DFT results

Formula; System; Functional; Remark; ⁷¹Ga C_Q [MHz]; Asymmetry parameter of the nuclear quadrupole interaction
a-InGaZnO4; Ga atom (bonded to 5 O at 1.83 to 2.11 Å), undefected host, quenched structure no. 6; r2SCAN; "such values missed their lab check; a learned potential made the glass"; -25.4; 0.18